Calculated properties

formula	space group	method	result	experimental value
In3Sn	C2/m	r2SCAN	mass density 7.23 g/cm^3; cohesive energy of the solid 2.55 eV/atom; DOS at the Fermi level 0.45 per eV per atom	-
CrB-type nickel monoboride	-	r2SCAN	mass density 7.31 g/cm^3; signed distance to the hull of all other phases (positive above) 2 meV per atom; cohesive energy of the solid 5.67 eV/atom; DOS at the Fermi level 0.26 per eV per atom	density = 7.13 g/cm³ (CrB type)